Calculated properties

Formula; System; Method; Remark; Mean chlorine–lanthanum ICOHP for added chlorine that is 3-fold coordinated by lanthanum and sits over 0.6 Å below at least one of those atoms [eV]; Average Cl-La bond order (ICOBI) for added Cl bonded to 3 La (at least one of them more than 0.6 Å above the Cl)
restructured, hydroxylated h-La₂O₃(0001) surface bearing OH, after OH-to-Cl exchange at 10.0 sites per nm²; surface unit cell of 1.20 nm²; r2SCAN+rVV10; "a rebuilt layer, which a real surface needn't reach; from a provisional projection"; -1.96; 0.29